Mg3Ag7Ga2 [I4/mmm], neutral V(Ga) defect, 24-atom cell / HLE17 / DOS near E_F (about ±0.4 eV): 0.285 states/eV per atom
BaZrP2 [C2/m] / LDA / DOS near E_F (about ±0.4 eV): 0.240 states/eV per atom
Sn3Sb2As [I4/mmm], neutral V(Sb) defect, 30-atom cell, from the pure elements / r²SCAN+D3(BJ)-ATM+SOC (remark: doubtful: it includes the strain energy of another functional's geometry) / defect formation energy: 1.0 eV
wurtzite ZnSe [P63mc], Ta substituting for Zn, 12.5% Ta / r2SCAN / cell spin magnetic moment: 2.969 μ_B / largest atomic spin magnetic moment: 1.535 μ_B
TiMo3Te8 [Cm], neutral Ti-on-Mo antisite (site 2 of 2), 24-atom cell / r²SCAN+rVV10 / mean outward relaxation of the nearest neighbours around the defect: 0.026 Å / greatest distance moved by any host atom: 0.086 Å
Sr2Pd4GeAs3 [C222], Ba(Sr) defect, 1 in 6 / PBEsol / ΔE_sub: 0.1 eV
(110) AuIn8 surface [I4/mmm], 13.9 Å film / PBEsol / surface formation energy: 0.4 J m-2
HfSn4S2Se8 [P3m1], Pb(Sn) defect (site 2 of 4), 1 in 12 / HSE06 / calculated max. energy gap near E_F: 0.930 eV / calculated E_LUMO − E_HOMO: 0.930 eV
MgPdCuO4 [Imma], Zn(Cu) defect, 1 in 4 / PBEsol / ΔE_sub: -1.8 eV
Cr2FeGaN [P4/mmm] / r²SCAN+rVV10 / DOS near E_F (about ±0.4 eV): 0.699 states/eV per atom / spin polarization ratio near the Fermi energy: -0.10 % / largest atomic spin magnetic moment: 2.283 μ_B
ordered Mg0.5Hg0.5I [R-3m] / HSE06 / calculated E_gap: 3.6 eV
HfPd14Ag [P4/mmm], neutral Hf(Pd) defect (site 2 of 5), 32-atom cell / PBEsol (remark: doubtful) / DOS near E_F (about ±0.4 eV): 0.967 states/eV per atom